formula & space group & case & theory & remark & result \\
\hline
bare α-Al2O3(0001) & - & N atom (bonded to C and W) of intact adsorbed W(NtBu)2(NMe2)2, coverage 0.73 per nm² & PBEsol ΔSCF on r2SCAN+rVV10 geometries & not checked against measurements; less sure, as electrons probably drifted into a level that the hole pulls down & core-level N 1s binding-energy shift (relative to N bonded to C and W in gaseous W(NtBu)2(NMe2)2) 1.27 eV \\
wurtzite AlN & P63mc & B on Al's site next to a vacancy of N, charge +1, atom: N with 1 B at 1.53 Å and 3 Al at 1.96 to 1.98 Å, 1.5 Å from the defect & HSE06 ΔSCF on r2SCAN geometries & such values missed their lab check & N 1s core-level shift (CLS) referenced to the ideal bulk crystal 1.29 eV \\
SiO2 on the polar faces of GaN & - & N atom (bonded to 1 Si at 1.84 Å and 3 Ga at 1.97 to 2.06 Å; 2.4 Å from the defect's centre; 0.3 Å into the GaN from the interface at the N face (000-1) of GaN) at interstitial H (charge -1; 2.0 Å into the GaN from the interface at the N face (000-1) of GaN) in a stack & PBEsol ΔSCF on HSE06 geometries & atoms' shifts narrowly missed their lab check; one small model of the interface & ΔE_B(N 1s) with respect to the mean E_B inside the GaN without the defect -0.50 eV; initial-state (IS) core-level shift ΔE_IS of N 1s, with the mean binding energy inside the defect-free GaN taken as zero -0.61 eV; core-hole relaxation part of the N 1s chemical shift with respect to the mean line inside the defect-free GaN 0.11 eV \\
SiO2-on-Si3N4 structure (model no. 2) & - & N atom (bonded to 3 Si at 1.70 to 1.84 Å; 1.7 Å from the defect's centre; 1.3 Å into the amorphous Si3N4 from the interface) at a Si dangling bond (backed by three N) (charge +1; 2.5 Å into the amorphous Si3N4 from the interface) in a stack & HSE06 ΔSCF & atoms' shifts narrowly missed their lab check; one small model of the interface & N 1s binding energy shift with respect to the same atom without the defect 1.43 eV \\
alpha-gallium nitride & - & P_{N}–P_{N} complex, charge +2, atom: N with 4 Ga at 1.91 to 1.99 Å, 3.6 Å from the defect & HSE06 ΔSCF on r2SCAN geometries & such values missed their lab check & N 1s core-level shift (CLS) referenced to the ideal bulk crystal 0.85 eV \\
cubic indium oxide & - & N_{O}–F_{O} complex, charge 0, atom: N with 4 In at 2.12 to 2.17 Å, part of the defect & HSE06 ΔSCF on r2SCAN geometries & such values missed their lab check & N 1s core-level binding energy shift relative to substitutional N on the O site in charge state -1 0.69 eV \\
Si(100)-(2×1), with one OH and one H on each dimer, and every OH on the same side of the row & - & N atom (in C11H24N3Zr; bonded to H, 2 C and Zr) of reacted ZrCp(NMe2)3 (turned into C11H24N3Zr (with H from the slab, on O)), coverage 0.85 per nm² & HSE06 ΔSCF on r2SCAN+rVV10 geometries & not checked against measurements; other products may be lower & N 1s binding energy shift with respect to N bound to 2 C and one Zr in gas-phase CpZr(NMe2)3 2.19 eV \\
a-SiO2 with OH coverage of 4.1 nm⁻² & - & N atom (in a molecule with no bond to the surface; bonded to 2 C; accepting an H bond from O) of intact adsorbed imidazole, surface coverage 0.69 nm⁻² & HSE06 ΔSCF on r2SCAN+rVV10 geometries & not checked against measurements; one small patch, and a learned potential made the glass; the surface is metastable, as it has a lower form & core-level N 1s binding-energy shift (relative to N bonded to 2 C in gaseous imidazole) 0.27 eV \\
hydroxylated monoclinic ZrO2(-111), with 4.5 bridging OH per nm² & - & N atom (in C7H11HfN; bonded to 2 C and Hf, and to Zr of the surface) of the adsorbed product of the step O-H* + O-Hf(C5H5)(NMe2)2* → (O)2Hf(C5H5)(NMe2)* + HNMe2 (earlier: HfCp(NMe2)3 binds at O-H and loses NMe2 as HNMe2), coverage 0.75 per nm² & r2SCAN ΔSCF on r2SCAN+rVV10 geometries & not checked against measurements; the product may have lower forms & ΔE_B(N 1s) relative to N bound to one Hf and 2 C in gaseous (C5H5)Hf[N(CH3)2]3 -0.14 eV; initial-state component of the N 1s chemical shift with respect to N with one Hf and 2 C neighbours in cyclopentadienyl tris(dimethylamino)hafnium vapour 0.92 eV; relaxation contribution to the N 1s XPS chemical shift relative to nitrogen bonded to 2 C and one Hf in gas-phase tris(dimethylamido)cyclopentadienylhafnium -1.06 eV \\
a-Si3N4 surface at coverages of 4.3 nm⁻² for NH2 and 4.3 nm⁻² for NH & - & N atom (bonded to 2 C and Ti, and to Si of the surface) of intact adsorbed Ti(NMe2)4, surface coverage 0.86 nm⁻² & PBEsol ΔSCF on r2SCAN+rVV10 geometries & not checked against measurements; one small patch, and a learned potential made the glass; the surface is metastable, as it has a lower form; partly dissociated, with a bond stretched by over 18%; a bond of the surface opens & N 1s core-level shift with respect to N bound to 2 C and Ti in gaseous Ti(NMe2)4 0.50 eV \\
Ir(111)-(2×2)-O (θ = 1/4, fcc sites) & - & N atom (bonded to H, N and C; donating an H bond to O) of intact adsorbed benzotriazole, surface coverage 0.98 nm⁻² & RPBE ΔSCF on r2SCAN+rVV10 geometries & not checked against measurements & core-level N 1s binding-energy shift (relative to N bonded to H, C and N in gaseous benzotriazole, after adding the adsorbate-free surface's work function) -0.92 eV \\
O(2×1)/Mo(110) with threefold-hollow adsorption at θ_O = 0.5 & - & N atom (in N2; bonded to N, and to Mo of the surface) of reacted N2O (split into N2 (on Mo) and O (on Mo)), surface coverage 0.89 nm⁻² & PBEsol ΔSCF on r2SCAN+rVV10 geometries & not checked against measurements; other products may be lower & N 1s BE shift vs. N bound to N in N2O(g), with the adsorbate-free surface's work function added -3.08 eV \\